Calculated properties

According to DFT-HSE06, the (100) face of V<sub>7</sub>Co (No. 139) (6.2 Å film) has a work function Φ of 4.85 eV.
At the GAM level, the (11-20) face of beta-Nb<sub>2</sub>C (No. 162) (5.4 Å film) shows a work function Φ of 3.43 eV.